Simulation summary

rev-vdW-DF2 run on the reaction SiH2I2* → SiH2I* + I* on Ni/Si-terminated NiSi(010) (axes b < a < c) finished: Si–I distance in the transition state, breaking bond = 4.25 Å, modulus of the imaginary harmonic frequency of the transition structure on a rigid slab = 15 cm-1, net charge on the adsorbate at the saddle point (Bader partitioning) = -0.49 e, ZPE(TS) − ZPE(reactant state) = -0.01 eV
rev-vdW-DF2 run on surface reaction SiH2I2(ad) → SiH2I(ad) + I(ad) on the Si termination of tetragonal WSi2(112) in the presence of preadsorbed Si (14.5 atoms per nm²), 1.24 nm² of surface per periodic cell (remark: the barrier may be far too high, as the path may not begin at the reactant's lowest pose; the search may have missed a lower arrangement of the layer) finished: Si–I distance in the transition state, breaking bond = 2.56 Å, modulus of the imaginary harmonic frequency of the transition structure on a rigid slab = 69 cm-1, net charge on the adsorbate at the saddle point (Bader partitioning) = -0.01 e, ZPE(TS) − ZPE(reactant state) = -0.01 eV